First-principles data

At the r2SCAN meta-GGA level, CdHgZnS3 (space group Cm, No. 8) shows a reciprocal of the direction-averaged inverse hole effective mass of 0.305 mₑ. At the r2SCAN meta-GGA level, Li2TaNbO4 (space group P-3m1, No. 164) ((2,2) superlattice) shows a V/N of 9.5 Å³ per atom. At the r2SCAN meta-GGA level, LuAgOS (space group Cmme, No. 67) shows a volumetric mass density of 8.049 g/cc, a mean NN distance of 2.323 Å, a unit cell dimension a of 5.419 Å, a cell length b of 5.431 Å, a unit-cell edge length c of 9.278 Å and a mean Ag-site bond distance (CN = 2) of 2.446 Å. At the rVV10 level, Sc4Se3Te3 (space group Cm, No. 8) shows a formation energy of -1.39 eV atom⁻¹. According to r2SCAN+SOC, BaSr3Mg2Sb2As2 (space group Cm) (remark: doubtful) has a conduction-band effective mass of 0.38 mₑ. According to rVV10, HfIn2 (space group P4/mmm, No. 123) has a V/N of 24.3 Å³ per atom. According to r2SCAN meta-GGA, MgCdSe2 (space group R3m, No. 160) has an energy per atom referenced to the P-4m2 structure of 1.76 meV per atom. At the DD-RSH-CAM level, CsRbMg3SiAs4 (space group P2, No. 3) (applied [010]–[100] shear of +3%) shows a calculated minimum vertical band gap of 2.159 eV. According to DFT (PBEsol), GeO2 (space group Pna21) has a static dielectric constant κ of 5.5. When GeO2 (phase not stated) is measured, the static permittivity is 7.44 (in the basal plane, 298 K, infrared). At the PET-MAD-S 1.6+D3(BJ) (machine-learned potential) level, Ag2SnGeBr6 (space group R3, No. 146) shows a V/N of 31.0 Å³ per atom. At the DFT (PBEsol) level, Ca2La2Rh (space group P4/mmm, No. 123) shows a bulk resistivity at room temperature of 63.9 μΩ-cm. At the PET-OMAD-S (machine-learned potential) level, IrRh2Al3 (space group P4/mmm) shows a formation energy of -1.04 eV atom⁻¹.